Calculated properties

gaseous MnH(CO)5⁺, doublet, cation of: pentacarbonylhydridomanganese; ωB97X-D3(BJ); θ_max(C–Mn–H): 180 °